Calculated properties

cyclo[CH(CH2CH3)CH2CH2CH2CH2]* + * → cyclo[C(CH2CH3)CH2CH2CH2CH2]* + H* over Ru(0001) by rev-vdW-DF2 (remark: this method missed its lab check) -> transition-state energy relative to the adsorbed reactant 0.84 eV, transition-state energy relative to the gas-phase reactant -0.01 eV